Calculated properties

| formula | symmetry | theory | formation energy from the elements [eV atom⁻¹] |
|---|---|---|---|
| TaSi2C3 | Cm | optB88-vdW | 0.55 |